Si-Ge bond breaking by H2O in the water-solvated Si(GeH3)(OH)2-GeH3 cluster model of SiGe, 1 extra explicit H2O, pure water with no added etchant, direct, adduct-free | ωB97M-V/SMD//B3LYP-D4 (remark: this method missed its lab check; ωB97M-V's barriers for Ge and SiGe are far above those from measured etch rates) | gas-phase electronic component of the free-energy barrier at 25 °C 126.0 kJ/mol | implicit solvation term in ΔG‡ (25 °C) -72.6 kJ/mol | zero-point correction to the Gibbs free energy barrier at 25 °C -2.6 kJ/mol | thermal enthalpy contribution to ΔG‡ at 25 °C -2.3 kJ/mol | −TΔS‡ at 25 °C 38.9 kJ/mol